First-principles data

Q: What does DD-r2SCAN give for Hf on Si's site next to a vacancy of N in beta-Si3N4 in P63/m (on the N site with 3 Si neighbours at a mean 1.73 Å, net spin 0 μB at charge +1 and 1 μB at charge 0) (remark: such values missed their lab check)?
A: The relaxation energy in charge state +1, from the equilibrium geometry of charge state 0 is 0.88 eV, the Huang–Rhys factor in charge state +1, starting from the geometry of charge state 0 is 21, the effective phonon energy ħΩ in charge state +1, along the +1/0 configuration coordinate is 34 meV, the relaxation energy in charge state 0, from the equilibrium geometry of charge state +1 is 0.93 eV, the Huang–Rhys factor in charge state 0, starting from the geometry of charge state +1 is 21 and the effective phonon energy ħΩ in charge state 0, along the +1/0 configuration coordinate is 36 meV.

Task: estimate the HISS result for P on the Si site neighboring a native O interstitial in α-quartz SiO₂ (μ_tot(q = +1) = 0 μB, μ_tot(q = 0) = 1 μB, q = 0 in a metastable atomic configuration) (remark: a lower electronic state was found; such values missed their lab check).
Answer: relaxation energy in charge state +1, from the equilibrium geometry of charge state 0 4.39 eV

Task: estimate the HISS result for F on the O site neighboring a vacancy on the Ga sublattice in β-Ga₂O₃ in C2/m (with the Ga site 4-coordinated by O (⟨d⟩ = 1.84 Å) and the O site 3-coordinated by Ga (⟨d⟩ = 1.91 Å), net spin moment 3 μ_B at q = +1, 2 μ_B at q = 0, q = +1 metastable) (remark: such values missed their lab check).
Answer: relaxation energy in charge state +1, from the equilibrium geometry of charge state 0 1.34 eV, Huang–Rhys factor in charge state +1, starting from the geometry of charge state 0 37, effective phonon energy ħΩ in charge state +1, along the +1/0 configuration coordinate 31 meV, relaxation energy in charge state 0, from the equilibrium geometry of charge state +1 1.65 eV, Huang–Rhys factor in charge state 0, starting from the geometry of charge state +1 44 and effective phonon energy ħΩ in charge state 0, along the +1/0 configuration coordinate 33 meV

Q: What does DD-r2SCAN give for a vacancy on the C sublattice in 3C-SiC in F4̄3m (total spin moment of 1 μB in the +1 charge state and 0 μB in the 0 charge state) (remark: a lower electronic state was found; such values missed their lab check)?
A: The relaxation energy in charge state +1, from the equilibrium geometry of charge state 0 is 0.75 eV, the Huang–Rhys factor in charge state +1, starting from the geometry of charge state 0 is 18, the effective phonon energy ħΩ in charge state +1, along the +1/0 configuration coordinate is 39 meV, the relaxation energy in charge state 0, from the equilibrium geometry of charge state +1 is 0.65 eV, the Huang–Rhys factor in charge state 0, starting from the geometry of charge state +1 is 15 and the effective phonon energy ħΩ in charge state 0, along the +1/0 configuration coordinate is 40 meV.

Task: estimate the HISS result for Hf on the Al site neighboring a H interstitial in corundum (Al₂O₃) (μ_tot(q = +2) = 0 μB, μ_tot(q = +1) = 1 μB, q = +1 in a metastable atomic configuration) (remark: one charge is never the lowest (negative U); the pair isn't bound at some charges; such values missed their lab check).
Answer: relaxation energy in charge state +2, from the equilibrium geometry of charge state +1 1.19 eV, Huang–Rhys factor in charge state +2, starting from the geometry of charge state +1 15, effective phonon energy ħΩ in charge state +2, along the +2/+1 configuration coordinate 68 meV, relaxation energy in charge state +1, from the equilibrium geometry of charge state +2 1.20 eV, Huang–Rhys factor in charge state +1, starting from the geometry of charge state +2 16 and effective phonon energy ħΩ in charge state +1, along the +2/+1 configuration coordinate 67 meV

Task: estimate the DFT (r2SCAN) result for Be on a lattice site neighboring the vacancy in C in Fd3̄m (total spin moment of 1 μB in the -1 charge state and 2 μB in the -2 charge state) (remark: such values missed their lab check).
Answer: relaxation energy in charge state -1, from the equilibrium geometry of charge state -2 0.09 eV, Huang–Rhys factor in charge state -1, starting from the geometry of charge state -2 1.8, effective phonon energy ħΩ in charge state -1, along the -1/-2 configuration coordinate 52 meV, relaxation energy in charge state -2, from the equilibrium geometry of charge state -1 0.12 eV, Huang–Rhys factor in charge state -2, starting from the geometry of charge state -1 1.9 and effective phonon energy ħΩ in charge state -2, along the -1/-2 configuration coordinate 61 meV

Q: What does HISS give for N on the O site neighboring a vacancy on the O sublattice in bixbyite In₂O₃ in Ia3̄ (μ_tot(q = +2) = 1 μB, μ_tot(q = +1) = 0 μB, q = +2 in a metastable atomic configuration) (remark: one charge is never the lowest (negative U); such values missed their lab check)?
A: The relaxation energy in charge state +2, from the equilibrium geometry of charge state +1 is 1.10 eV, the Huang–Rhys factor in charge state +2, starting from the geometry of charge state +1 is 43, the effective phonon energy ħΩ in charge state +2, along the +2/+1 configuration coordinate is 22 meV, the relaxation energy in charge state +1, from the equilibrium geometry of charge state +2 is 1.35 eV, the Huang–Rhys factor in charge state +1, starting from the geometry of charge state +2 is 39 and the effective phonon energy ħΩ in charge state +1, along the +2/+1 configuration coordinate is 32 meV.

Task: estimate the DFT (r2SCAN) result for a H interstitial in zinc-blende ZnS (total spin moment of 0 μB in the +1 charge state and 1 μB in the 0 charge state) (remark: a lower electronic state was found; one charge is never the lowest (negative U); such values missed their lab check).
Answer: relaxation energy in charge state +1, from the equilibrium geometry of charge state 0 2.72 eV

Q: What does DFT (r2SCAN) give for Ti on the W site in tungstenite (WS₂) in P6₃/mmc (total spin moment of 1 μB in the -1 charge state and 0 μB in the -2 charge state) (remark: an unsure charge correction; such values missed their lab check)?
A: The relaxation energy in charge state -1, from the equilibrium geometry of charge state -2 is 0.01 eV, the Huang–Rhys factor in charge state -1, starting from the geometry of charge state -2 is 0.62, the effective phonon energy ħΩ in charge state -1, along the -1/-2 configuration coordinate is 21 meV, the relaxation energy in charge state -2, from the equilibrium geometry of charge state -1 is 0.01 eV, the Huang–Rhys factor in charge state -2, starting from the geometry of charge state -1 is 0.62 and the effective phonon energy ħΩ in charge state -2, along the -1/-2 configuration coordinate is 21 meV.

Q: What does hybrid DFT (HSE06) give for Sb on the Zn site in ZnTe (total spin moment of 1 μB in the +2 charge state and 0 μB in the +1 charge state) (remark: such values missed their lab check)?
A: The relaxation energy in charge state +2, from the equilibrium geometry of charge state +1 is 0.17 eV, the Huang–Rhys factor in charge state +2, starting from the geometry of charge state +1 is 11, the effective phonon energy ħΩ in charge state +2, along the +2/+1 configuration coordinate is 14 meV, the relaxation energy in charge state +1, from the equilibrium geometry of charge state +2 is 0.20 eV, the Huang–Rhys factor in charge state +1, starting from the geometry of charge state +2 is 12 and the effective phonon energy ħΩ in charge state +1, along the +2/+1 configuration coordinate is 15 meV.

Q: What does HISS give for Li on the Zn site neighboring Li on the Zn site in InGaZnO₄ in P2/m (cation-ordered cell, M = 0 μB at charge 0, M = 1 μB at charge -1, metastable structure in charge state -1) (remark: from an extrapolated curve; such values missed their lab check)?
A: The relaxation energy in charge state 0, from the equilibrium geometry of charge state -1 is 3.16 eV and the relaxation energy in charge state -1, from the equilibrium geometry of charge state 0 is 5.06 eV.

Q: What does HISS give for Os on the Ti site in antiferrodistortive SrTiO₃ (total spin moment of 3 μB in the +1 charge state and 2 μB in the 0 charge state) (remark: depends on the cell's size; may include a distortion of the host itself; such values missed their lab check)?
A: The relaxation energy in charge state +1, from the equilibrium geometry of charge state 0 is 0.97 eV, the Huang–Rhys factor in charge state +1, starting from the geometry of charge state 0 is 16, the effective phonon energy ħΩ in charge state +1, along the +1/0 configuration coordinate is 52 meV, the relaxation energy in charge state 0, from the equilibrium geometry of charge state +1 is 0.96 eV, the Huang–Rhys factor in charge state 0, starting from the geometry of charge state +1 is 15 and the effective phonon energy ħΩ in charge state 0, along the +1/0 configuration coordinate is 53 meV.

Task: estimate the DD-r2SCAN result for C on a lattice site neighboring N on a lattice site in Ge (μ_tot(q = -1) = 0 μB, μ_tot(q = -2) = 1 μB, q = -1 in a metastable atomic configuration) (remark: it has rearranged away from the named sites; one charge is never the lowest (negative U); depends on the cell's size; such values missed their lab check).
Answer: relaxation energy in charge state -1, from the equilibrium geometry of charge state -2 0.04 eV, Huang–Rhys factor in charge state -1, starting from the geometry of charge state -2 4.8, effective phonon energy ħΩ in charge state -1, along the -1/-2 configuration coordinate 9 meV, relaxation energy in charge state -2, from the equilibrium geometry of charge state -1 0.07 eV, Huang–Rhys factor in charge state -2, starting from the geometry of charge state -1 6.2 and effective phonon energy ħΩ in charge state -2, along the -1/-2 configuration coordinate 11 meV

Task: estimate the hybrid DFT (HSE06) result for Ca on the Ga site neighboring Cd on the Ga site in GaN (μ_tot(q = -1) = 1 μB, μ_tot(q = -2) = 0 μB, q = -2 in a metastable atomic configuration) (remark: the pair isn't bound at some charges; such values missed their lab check).
Answer: relaxation energy in charge state -1, from the equilibrium geometry of charge state -2 0.49 eV, Huang–Rhys factor in charge state -1, starting from the geometry of charge state -2 14, effective phonon energy ħΩ in charge state -1, along the -1/-2 configuration coordinate 28 meV, relaxation energy in charge state -2, from the equilibrium geometry of charge state -1 0.56 eV, Huang–Rhys factor in charge state -2, starting from the geometry of charge state -1 16 and effective phonon energy ħΩ in charge state -2, along the -1/-2 configuration coordinate 30 meV

Q: What does DFT (r2SCAN) give for Sc on Hf's site next to interstitial H in HfZrO4 in Pc (net spin 0 μB at charge 0 and 1 μB at charge -1) (remark: one charge is never the lowest (negative U); one charge would lose its carrier to a band; from an extrapolated curve; such values missed their lab check)?
A: The relaxation energy in charge state -1, from the equilibrium geometry of charge state 0 is 0.86 eV and the Huang–Rhys factor in charge state -1, starting from the geometry of charge state 0 is 19.

Q: What does HISS give for Sb on Zn's site in wurtzite ZnO in P63mc (net spin 1 μB at charge +2 and 0 μB at charge +1) (remark: one charge is never the lowest (negative U); such values missed their lab check)?
A: The relaxation energy in charge state +2, from the equilibrium geometry of charge state +1 is 1.04 eV, the Huang–Rhys factor in charge state +2, starting from the geometry of charge state +1 is 58, the effective phonon energy ħΩ in charge state +2, along the +2/+1 configuration coordinate is 15 meV, the relaxation energy in charge state +1, from the equilibrium geometry of charge state +2 is 0.97 eV, the Huang–Rhys factor in charge state +1, starting from the geometry of charge state +2 is 36 and the effective phonon energy ħΩ in charge state +1, along the +2/+1 configuration coordinate is 23 meV.

Task: estimate the DD-r2SCAN result for Au on the Si site in zinc-blende Si₀.₅Ge₀.₅ (ordered compound, not a random alloy, M_tot(q = 0) = 1 μB, M_tot(q = -1) = 0 μB) (remark: the spin is unsure; such values missed their lab check).
Answer: relaxation energy in charge state 0, from the equilibrium geometry of charge state -1 0.09 eV, Huang–Rhys factor in charge state 0, starting from the geometry of charge state -1 6.5, effective phonon energy ħΩ in charge state 0, along the 0/-1 configuration coordinate 14 meV, relaxation energy in charge state -1, from the equilibrium geometry of charge state 0 0.10 eV, Huang–Rhys factor in charge state -1, starting from the geometry of charge state 0 7.2 and effective phonon energy ħΩ in charge state -1, along the 0/-1 configuration coordinate 14 meV

Task: estimate the HISS result for Be on the Ga site neighboring a vacancy on the As sublattice in GaAs (net moment 1 μB in the +1 state and 0 μB in the 0 state, metastable atomic configuration in the +1 and 0 states) (remark: one charge is never the lowest (negative U); such values missed their lab check).
Answer: relaxation energy in charge state 0, from the equilibrium geometry of charge state +1 0.73 eV

Task: estimate the HISS result for Pt on Al's site in wurtzite AlN in P63mc (net spin 1 μB at charge +2 and 2 μB at charge +1) (remark: such values missed their lab check).
Answer: relaxation energy in charge state +2, from the equilibrium geometry of charge state +1 0.68 eV, Huang–Rhys factor in charge state +2, starting from the geometry of charge state +1 12, effective phonon energy ħΩ in charge state +2, along the +2/+1 configuration coordinate 46 meV, relaxation energy in charge state +1, from the equilibrium geometry of charge state +2 0.75 eV, Huang–Rhys factor in charge state +1, starting from the geometry of charge state +2 13 and effective phonon energy ħΩ in charge state +1, along the +2/+1 configuration coordinate 48 meV

Q: What does hybrid DFT (HSE06) give for Co on Ti's site in anatase TiO2 in I41/amd (net spin 3 μB at charge +2 and 2 μB at charge +1, in a metastable form at charge +1) (remark: the same atoms are lower as another defect; the spin is unsure; such values missed their lab check)?
A: The relaxation energy in charge state +2, from the equilibrium geometry of charge state +1 is 0.72 eV, the Huang–Rhys factor in charge state +2, starting from the geometry of charge state +1 is 15, the effective phonon energy ħΩ in charge state +2, along the +2/+1 configuration coordinate is 39 meV, the relaxation energy in charge state +1, from the equilibrium geometry of charge state +2 is 0.82 eV, the Huang–Rhys factor in charge state +1, starting from the geometry of charge state +2 is 16 and the effective phonon energy ħΩ in charge state +1, along the +2/+1 configuration coordinate is 41 meV.

Q: What does r2SCAN with HSE06 band edges give for Se on a lattice site in Si (remark: unreliable, as a larger cell changes the relaxation energy greatly)?
A: The reorganization energy for electron capture by the q = +2 defect is 0.09 eV.

Task: estimate the DD-r2SCAN result for Pd on Zr's site in monoclinic ZrO2 in P21/c (net spin 1 μB at charge -1 and 0 μB at charge -2, in a metastable form at charge -1) (remark: such values missed their lab check).
Answer: relaxation energy in charge state -1, from the equilibrium geometry of charge state -2 0.95 eV, Huang–Rhys factor in charge state -1, starting from the geometry of charge state -2 42, effective phonon energy ħΩ in charge state -1, along the -1/-2 configuration coordinate 18 meV, relaxation energy in charge state -2, from the equilibrium geometry of charge state -1 1.52 eV, Huang–Rhys factor in charge state -2, starting from the geometry of charge state -1 57 and effective phonon energy ħΩ in charge state -2, along the -1/-2 configuration coordinate 23 meV

Task: estimate the DD-r2SCAN result for P on the O site in tetragonal rutile SnO₂ (μ_tot(q = +7) = 0 μB, μ_tot(q = +6) = 1 μB, q = +6 in a metastable atomic configuration) (remark: it has rearranged away from the named sites; one charge is never the lowest (negative U); an unsure charge correction; such values missed their lab check).
Answer: relaxation energy in charge state +7, from the equilibrium geometry of charge state +6 1.06 eV, Huang–Rhys factor in charge state +7, starting from the geometry of charge state +6 38, effective phonon energy ħΩ in charge state +7, along the +7/+6 configuration coordinate 22 meV, effective phonon energy ħΩ in charge state +6, along the +7/+6 configuration coordinate 20 meV and emission bandwidth at 0 K for hole capture by a center of charge +6 0.48 eV

Task: estimate the DD-r2SCAN result for Ta on the Cd site in CdTe (total spin moment of 0 μB in the +3 charge state and 1 μB in the +2 charge state) (remark: such values missed their lab check).
Answer: relaxation energy in charge state +3, from the equilibrium geometry of charge state +2 0.28 eV, Huang–Rhys factor in charge state +3, starting from the geometry of charge state +2 22, effective phonon energy ħΩ in charge state +3, along the +3/+2 configuration coordinate 12 meV, relaxation energy in charge state +2, from the equilibrium geometry of charge state +3 0.30 eV, Huang–Rhys factor in charge state +2, starting from the geometry of charge state +3 22 and effective phonon energy ħΩ in charge state +2, along the +3/+2 configuration coordinate 13 meV